Simulation summary

According to r2SCAN+rVV10, the band of the wag of NH2 bonded to Si (mixed with the Si-N stretch of NH2 bonded to Si; 4 modes per cell) on Si(100)-(2×1), with one NH2 and one H on each dimer, and every NH2 on the same side of the row (1.2 nm² cell) (remark: not checked against measurements; this method's intensities are noisy on Si and Ge, and weak ones by twofold or more) has an out-of-plane IR intensity per cell of 210 km/mol.
According to PBE0-D3(BJ)/SMD//B3LYP-D4, the aqueous reaction H3PO4 + Si(OH)3(OAs(OH)2) → Si(OH)3(OP(O)(OH)2) + As(OH)3 (undissociated molecules at 1 mol/L in pure water, no explicit solvent) (remark: checked against only a few measurements) has a free energy of reaction ΔG_r (T = 25 °C) of -0.9 kJ mol⁻¹.
At the ωB97M-V/C-PCM//B3LYP-D4 level, Ga–P bond cleavage in Ga(OH)2(H2O)-PH2 (a cluster model of GaP) by OH⁻ in aqueous solution (microsolvated by 3 additional H2O, c(etchant) = 1 mol/L, bond hydrolysis) (remark: this method missed its lab check; in ωB97M-V/SMD it lies below a neighboring minimum, so is no barrier from that side; includes the metal's uptake of water; the metal may hold too few waters) shows a Gibbs energy ΔG of transition state 2 (transfer of hydrogen) relative to the infinitely separated reactants at 25 °C of -1.3 kJ mol⁻¹.
According to r2SCAN+rVV10, a shorted capacitor of tetragonal (P4mm) BaTiO3 (001) between O-ended RuO2(110) electrodes (11 cation planes thick, ending in BaO, rutile RuO2 strained to fit the film, single domain) (remark: not checked against measurements) has an algebraically smaller principal strain of the electrode made commensurate with the film (compression negative) of -0.9 % and a max. principal electrode strain for lattice matching to the film (tensile > 0) of 0.7 %.
According to LAK on r2SCAN geometries, an O atom (bonded to 2 In and 2 Zn at 1.97 to 2.24 Å) in amorphous InGaZnO4 (defect-free, quenched sample 1) (remark: such values missed their lab check; a learned potential made the glass) has a ¹⁷O QCC (C_Q) of -3.07 MHz.
At the HSE06 on r2SCAN geometries level, a Zn atom (bonded to 4 O at 1.95 to 2.04 Å) in amorphous oxide with a metal composition of In:Ga:Zn = 4:2:3 (defect-free, melt-quenched sample 5) (remark: such values missed their lab check; a learned potential made the glass) shows a ⁶⁷Zn quadrupolar coupling constant C_Q of 16.4 MHz.
At the ωB97M-V/SMD//B3LYP-D4 level, the first transition state in the aqueous cleavage of the Si-N bond of Si(OH)3-NHSiF3 (a cluster model of silicon nitride) by acid hydrolysis with H3O⁺ (3 further explicit waters, etchant at 1 mol/L, associative path; at this point: Si-O forms) shows a Wiberg index of the scissile Si–N bond to the leaving group of 0.49, an intrinsic atomic orbital partial charge on the central silicon atom of 1.91 e, an IAO-derived partial atomic charge on the N being displaced of -1.01 e and a forming-bond Si–O Wiberg index of 0.08.
According to PBE0-D3(BJ) on r2SCAN+rVV10 geometries, one NO molecule in BPSG with an atomic ratio B:P:Si = 3:2:14 (modeled as Si28B6P4O75) (at the minimum-energy site of one simulation cell, centre 3.1 Å from the closest atom of the guest-free glass, closest contact N···O = 2.92 Å) (remark: not checked against measurements; the glass is a bond-switching model; the search can miss sites where the gas takes an electron or reacts) has a solution energy E_sol (gas-phase reference, negative = bound) of -0.29 eV.
At the r2SCAN+rVV10 level, the reaction O-H* + MoCl5 → O-MoCl4* + HCl at a full inhibitor layer of pivalic acid (bound by tBuCOOH + OH* → C5H9O2* + H2O; 2.8 per nm²), less one molecule per cell, on amorphous SiO2 with 4.1 OH per nm² (1.45 nm² cell) (remark: one patch of a glass that a learned potential made; the slab has a lower form) shows a q_Bader of the reacting O atom at the transition state of -1.39 e, a q_Bader of the reacting H atom at the transition state of 0.51 e, a q_Bader of the reacting Mo atom at the transition state of 2.20 e and a q_Bader of the reacting Cl atom at the transition state of -0.47 e.
At the optB86b-vdW on r2SCAN geometries level, Li on Ru's site in RuAl (Pm-3m) (remark: not checked against measurements) shows a dissolution energy of Li with elemental bulk Li and Ru as reference states of 0.52 eV.
At the PBE0-D3(BJ)//ωB97X-D3(BJ) level, gaseous ZrMeCl (name: chloro(methyl)zirconium) (remark: not checked against measurements) shows a vertical detachment energy of the anion of 0.97 eV.
At the HSE06 (partly with r2SCAN force constants) + T-matrix and Boltzmann transport level, B_O in rock salt magnesium monoxide (q = +3, B relaxed into a vacancy–B_i-like complex, phonon–electron scattering omitted, n_def = 1 × 10^20 cm^-3) (remark: the same calculation in r2SCAN missed its lab check on dopants that give free carriers; the defect's scattering is probably a little low) shows a mean phonon scattering rate at 2 THz due solely to defect-induced IFC changes of 9.4 ns⁻¹, a mean phonon scattering rate at 3 THz due solely to defect-induced IFC changes of 47 ns⁻¹, a mean phonon scattering rate at 4 THz due solely to defect-induced IFC changes of 160 ns⁻¹, a mean phonon scattering rate at 6 THz due solely to defect-induced IFC changes of 240 ns⁻¹, a mean phonon scattering rate at 8 THz due solely to defect-induced IFC changes of 230 ns⁻¹ and a mean phonon scattering rate at 12 THz due solely to defect-induced IFC changes of 270 ns⁻¹.